compound & case & method & remark & ETS relative to the separated reactants [eV] \\
\hline
amorphous SiO2 with 4.1 OH per nm² & reaction O-H* + Hf(NMe2)4 → O-Hf(NMe2)3* + HNMe2 (Hf(NMe2)4 = tetrakis(dimethylamido)hafnium) at a full inhibitor layer of butyltrihydroxysilane (bound by Si(nBu)(OH)3 + H* → SiC4H11O2* + H2O; 2.8 per nm²), less one molecule per cell,, 1.45 nm² cell & r2SCAN+rVV10 & not checked against measurements; from a constrained structure, not a true saddle; one patch of a glass that a learned potential made; the slab has a lower form & -1.63 \\